Computed values

Within MACE-MPA-0 (machine-learned potential), Ca2ScNbO6 (Pmm2) is found to have a bulk modulus of 83 GPa.

Within GGA-PBEsol, WC-type tungsten mononitride ((0001)-plane biaxial strain: -0.8%) is found to have a density of states N(E) averaged over approximately EF ± 0.2 eV of 0.499 states/eV per atom, a ⟨vF⟩ of 7.303 10⁵ m/s, a ΔE vs. the undeformed cell of 3.097 meV per atom and an avg. in-plane stress (+ = tension) of -6.151 GPa.